Simulation summary

formula	space group	case	theory	remark	result
Nd3GaO6	Cmc21	-	r²SCAN	-	rms displacement along one axis at 0 K (Nd) 0.031 Å; rms displacement along one axis at 0 K (Ga) 0.037 Å; rms displacement along one axis at 0 K (O) 0.056 Å
Mg15ZnO16	P4/mmm	-	r²SCAN	without LO-TO splitting	top optical phonon 630 cm-1
HgGa4P4Se	R3m	-	r²SCAN	-	mean phonon frequency (Hg) 65 cm-1; mean phonon frequency (Ga) 177 cm-1; mean phonon frequency (P) 312 cm-1; mean phonon frequency (Se) 154 cm-1
AgCoF3	R-3c	-	r2SCAN+U	-	energy above hull 0.0 meV/atom; density 5.92 g/cm³
InGeSe3	P-31m	electrons	r2SCAN+SOC	-	highest power factor over relaxation time (300 K) 1.5 ×10¹⁰ W/(m K² s); highest power factor over relaxation time (600 K) 4.6 ×10¹⁰ W/(m K² s); highest power factor over relaxation time (900 K) 14 ×10¹⁰ W/(m K² s)
rhombohedral CsGeBr3	-	conduction-band electrons	HSE06+SOC	-	highest power factor over relaxation time (with a coefficient of at least 100 microvolt per K, 300 K) 3.9 ×10¹⁰ W/(m K² s); highest power factor over relaxation time (with a coefficient of at least 100 microvolt per K, 600 K) 36 ×10¹⁰ W/(m K² s)
BaAgW2O8	P-1	-	r²SCAN	without LO-TO splitting	top optical phonon 920 cm-1
Au2SeS	Cm	600 K	r2SCAN+rVV10	-	median speed (heat carriers along the worst direction) 0.69 km/s; median lifetime (heat carriers along the worst direction) 16 ps